DFT results

When H2 adsorbed on methylated amorphous SiO2 (a model of SiOCH), with 2.8 Si-CH3 and 1.4 OH per nm², carrying the product of O-H* + Mo(PhEt)2 → O-Mo(PhEt)(PhEt·H)* (1.45 nm² surface unit cell) is calculated with transition-state theory on optB88-vdW//r2SCAN+rVV10 (remark: not checked against measurements; one patch of a glass that a learned potential made; the precursor's own reaction is doubtful; the slab may have a lower form), the log10 of the rate constant of molecular desorption in s⁻¹ (150 °C) is 12.8, the log10 of the rate constant of molecular desorption in s⁻¹ (250 °C) is 12.8, the log10 of the rate constant of molecular desorption in s⁻¹ (350 °C) is 12.8 and the log10 of the rate constant of molecular desorption in s⁻¹ (450 °C) is 12.8.
When Mo(CO)6 adsorbed on a full inhibitor layer of aniline (bound by aniline → C6H6N* + ½ H2; 2.7 per nm²), less one molecule per cell, on clean W(110) (1.48 nm² surface unit cell) is calculated with transition-state theory on optB88-vdW//r2SCAN+rVV10 (remark: not checked against measurements; with estimated vibrations), the log10 of the rate constant of molecular desorption in s⁻¹ (150 °C) is 11.3 and the log10 of the rate constant of molecular desorption in s⁻¹ (250 °C) is 12.9.